Calculated properties

the second transition state in the aqueous cleavage of the Si-Sb bond of SiH2(OH)-SbH2 (a cluster model of antimony-doped silicon) by OH⁻, 3 further explicit waters, etchant at 1 mol/L, associative path; at this point: Si-Sb breaks by B3LYP-D4/C-PCM → Si-Sb distance (bond to the leaving group) 3.159 Å, magnitude of the imaginary frequency 42 cm-1